## Ga3AlPSb3 in No. 25
PBEsol results
elastic Debye temperature: 288.8 K